Mg_Cu substitution at the (112)[1-10] STGB in θ-CuAl2, solute coverage 1.21 atoms/nm² by DFT (r2SCAN) (remark: may include another fault beside the boundary; a lower structure may exist) → shortest Mg-Cu distance 2.50 Å, shortest Mg-Al distance 2.63 Å, expansion normal to the boundary, relative to the clean one 0.09 Å